DFT results

Task: estimate the r²SCAN result for InPdSr (space group Pnma).
Answer: E<sub>f</sub> -0.72 eV atom⁻¹

Task: estimate the r²SCAN result for CaFeHP (space group P4/nmm).
Answer: E<sub>f</sub> -0.79 eV atom⁻¹

Q: What does PBE give for B<sub>4</sub>CeTa<sub>4</sub> (space group Pmmn)?
A: The E<sub>f</sub> is -0.66 eV atom⁻¹.

Q: What does r²SCAN give for C<sub>4</sub>GeTa<sub>5</sub> (space group R3m)?
A: The E<sub>f</sub> is -0.60 eV atom⁻¹.

Task: estimate the r2SCAN0 result for AlF<sub>6</sub>La (space group R-3m).
Answer: E<sub>f</sub> -4.29 eV atom⁻¹

Task: estimate the r²SCAN result for O<sub>6</sub>ReSr<sub>2</sub>Zr (space group I4/m).
Answer: E<sub>f</sub> -2.95 eV atom⁻¹

Task: estimate the PBE result for NiTeTh<sub>2</sub> (space group Pnma).
Answer: E<sub>f</sub> -0.71 eV atom⁻¹

Task: estimate the r²SCAN result for Fe<sub>2</sub>N<sub>4</sub>NiW (space group I-42m).
Answer: E<sub>f</sub> -0.19 eV atom⁻¹

Task: estimate the r2SCAN+rVV10 result for H<sub>5</sub>NNa<sub>2</sub> (space group Cm).
Answer: E<sub>f</sub> -0.27 eV atom⁻¹

Task: estimate the r²SCAN result for Mg7Sn2Te3 (space group R3m).
Answer: E<sub>f</sub> -0.61 eV atom⁻¹

Task: estimate the r2SCAN+U result for CrVO4-type TiPO4 (space group Cmcm).
Answer: E<sub>f</sub> -2.88 eV atom⁻¹

Task: estimate the r²SCAN result for Mn<sub>5</sub>O<sub>8</sub> (space group R-3m).
Answer: E<sub>f</sub> -1.97 eV atom⁻¹